Simulation summary

[r2SCAN] ordered LiMg0.75Hg0.25As (P-43m): volume = 20 Å^3/atom
[r2SCAN] PbGa2Te4 (I422): ΔE_f = -0.4 eV atom⁻¹
[r2SCAN+U] CoBaKF6 (R-3m): total magnetic moment per atom = 0.0 μB per atom
[r2SCAN] ScCsP2O7 (P312): electronic contribution to the dielectric constant from r2SCAN = 2.82
[r2SCAN] GaI (Cmcm): total magnetic moment per atom = 0.0 μB per atom
[r2SCAN] MnNa2P (Cmcm): density = 2.55 g/cc, energy relative to the most stable decomposition products = 196 meV atom⁻¹, cohesive energy per atom = 2.53 eV atom⁻¹, density of states at the Fermi level = 0.29 per eV per atom
[PBE] IrPdF8 (Imm2): density = 5.19 g/cc, energy relative to the most stable decomposition products = 67 meV atom⁻¹, cohesive energy per atom = 3.35 eV atom⁻¹
[PBE] Ni3RbS4 (P6/mmm): ΔE_f = -0.6 eV atom⁻¹
[r2SCAN] HgAgRb2F6 (I4/mmm): calculated direct gap E_g^dir = 0.86 eV
[HSE06] PdGeF6 (R-3): largest atomic magnetic moment = 1.52 Bohr magnetons, saturation magnetisation μ_0M_s = 0.00 T, energy change from FM to the most stable non-FM ordering = -3 meV per magnetic atom
[r2SCAN] TiCu2Te3 (Imm2): density = 5.68 g/cc, energy relative to the most stable decomposition products = 162 meV atom⁻¹, cohesive energy per atom = 3.54 eV atom⁻¹
[r2SCAN+rVV10] RaBaPb (Pnma): calculated direct gap E_g^dir = 0.24 eV